Computed values

Crystal	Space group	System	Method	Nearest-neighbour Cr–O distance, charge state +3 [Å]	off-centre displacement of the Cr atom at charge +3 [Å]	Nearest-neighbour Cr–O distance, charge state +2 [Å]	off-centre displacement of the Cr atom at charge +2 [Å]	Nearest-neighbour Cr–O distance, charge state +1 [Å]	off-centre displacement of the Cr atom at charge +1 [Å]
ZnInGaO4	R3m	Ga-site Cr (Cr_Ga)	r2SCAN	1.72	0.04	1.72	0.05	1.81	0.02